Within MACE-MPA-0 (machine-learned potential), Ga₂Sc₂BN₅ (space group Imm2) (with the lattice vectors of Ga₂Al₂BN₅) (remark: without LO-TO splitting) is found to have a top optical phonon of 942 cm⁻¹.

Al2AsSb (space group Pmn21) (on the lattice of Ga2AsSb) was studied in WC, where its theoretical band gap equals 0.75 eV.

Within r²SCAN, Cu₂GaZn₃ (space group P4̄m2) (with the lattice vectors of Cu₂GaAl₃) is found to have a mean distance to the nearest neighbour of 2.478 Å and a mean distance from the Zn site to its 4 nearest neighbours of 2.483 Å.

Co₄Ni₂Pt₃ (space group C2/m) was studied in optB86b-vdW (remark: doubtful: it includes the strain energy of another functional's geometry), where its energy of formation equals 0.01 eV per atom.

Ga₂B₂AsSb₃ (space group R3m) was studied in r²SCAN, where its density equals 5.713 g/cm³, its mean distance to the nearest neighbour equals 2.306 Å, its lattice constant a equals 3.932 Å, its lattice constant c equals 39.16 Å and its mean distance from the B site to its 4 nearest neighbours equals 2.333 Å.

LiZrRhPb (space group F4̄3m) was studied in PBEsol (remark: doubtful), where its hole mass (harmonic mean over directions) equals 0.919 m_e.

Within r²SCAN, Sr₂PbGe₃Sb₃As (space group Cm) is found to have a highest zone-centre vibration of the computed cell of 186.5 cm⁻¹ and an energy of mixing from Sr2Ge4Sb3As and Sr2Pb4Sb3As in the Cm structure of 25.88 meV/atom.

Within HSE06, Ta₂Co₂Ir₃Rh (space group Fmmm) is found to have a lowest optical phonon at the zone centre (negative if imaginary) of 71.37 cm⁻¹.

Cs4BaSr3Bi4 (space group I-42m) (+1.6% biaxial strain in the (001) plane, other dimensions held) was studied in PET-OMat-S (machine-learned potential) (remark: without LO-TO splitting), where its top optical phonon equals 121 cm⁻¹.

Within r²SCAN, chalcopyrite MgSiP2 (space group I-42d) is found to have a bulk modulus of 80 GPa.

WMoRuPt (space group Pmmm) (with the lattice vectors of NbMoRuPt) was studied in HSE06, where its theoretical band gap equals 0.00 eV.

GeSeTe (space group C2/m) was studied in rVV10 (remark: without LO-TO splitting), where its top optical phonon equals 205 cm⁻¹.

Within PBEsol, CdAlAsSe (space group R3m) is found to have a theoretical band gap of 0.99 eV.

Ba₃NbSn₂O₉ (space group P3̄m1) was studied in PBEsol, where its density of states within about 0.4 eV of the Fermi level equals 0.204 states/eV per atom.

Within PBEsol, Nb4Mo3Pt (space group Pmmm) is found to have a volume of 16.3 Å³ per atom.

Within PET-OMat-S (machine-learned potential), Ga₂Al₅P₄Bi₃ (space group R3m) (remark: without LO-TO splitting) is found to have a top optical phonon of 421 cm⁻¹.

Within PBEsol, SrPtGa₂Si (space group I4mm) is found to have a bulk modulus of 86 GPa.

Within HSE06, Ca₂SnGeAs₄ (space group I4̄) is found to have a volume of 27.8 Å³ per atom.

Within r²SCAN, PbGe₃ (space group R3̄m) (with the lattice vectors of SnGe₃) is found to have a mean distance to the nearest neighbour of 2.471 Å and a mean distance from the Pb site to its 4 nearest neighbours of 2.692 Å.

Ru₃Cu₂Ag (space group P3m1) was studied in HSE06, where its theoretical band gap equals 0.00 eV.

MgCdHg₂S₄ (space group Pm) was studied in M11-L, where its theoretical smallest direct gap equals 1.232 eV.

Within SevenNet-0 (machine-learned potential), Zr₃TaNi₂ (space group Fmm2) is found to have an energy of formation of -0.25 eV per atom.

Y₃LuGa₃B (space group Cm) was studied in MACE-MPA-0 (machine-learned potential) (remark: doubtful: the cell and its end members may not have kept one structure), where its energy of mixing from Y3LuB4 and Y3LuGa4 in the Cm structure equals 132.6 meV/atom.

Within r²SCAN, L12 PtPd3 (space group Pm-3m) (-2% biaxial strain in the (001) plane) (remark: without LO-TO splitting) is found to have a top optical phonon of 225 cm⁻¹.